DFT results

Q: What does optB88-vdW//rev-vdW-DF2 give for the elementary step *H2O → *OH + *H on Rh(211) in the presence of 1.7 adsorbed MeCp per nm² (slab area 1.78 × 10⁻¹⁴ cm² per cell) (remark: the same calculation in rev-vdW-DF2 missed its lab check on clean surfaces' barriers; the layer has a lower arrangement that the search missed; counts from the reactant's rearranged layer; any barrier to entering the layer is left out)?
A: The energy of the transition state relative to the gas-phase reactant is 0.08 eV.